Q: What does DFT-r2SCAN give for Y$_{2}$NiIr$_{4}$Ga$_{3}$ in P$\bar{4}$m2?
A: The Y 4d orbital occupancy per atom is 1.9, the Y 4d-band center vs. E$_{F}$ (occupied states) is -2.80 eV, the Ni 3d orbital occupancy per atom is 8.7, the Ni 3d-band center vs. E$_{F}$ (occupied states) is -1.92 eV, the Ir 5d orbital occupancy per atom is 8.1 and the Ir 5d-band center vs. E$_{F}$ (occupied states) is -2.65 eV.